transition-state theory on r²SCAN-D4//PBE0-D3(BJ) gives the gas-phase reaction Ti(NEt2)4 + HF → TiF(NEt2)3 + HNEt2 (remark: not checked against measurements; the reactants first form a complex; the barrier from the reactants' complex may be much higher; at the collision or kT/h limit) a lg(k′/s⁻¹) at 200 °C and 100 Pa coreactant partial pressure, pseudo-first-order of 6.9.